1. nickel selenide, atomically thin sheet: GGA-PBEsol density of states within about 0.2 eV of the Fermi level 1.363 states/eV per atom, spin polarisation near the Fermi level -27.79 %, largest spin moment on one atom 0.585 μB
2. HfTaNb2N4 in P2/m: revPBE density of states within about 0.2 eV of the Fermi level 0.375 states/eV per atom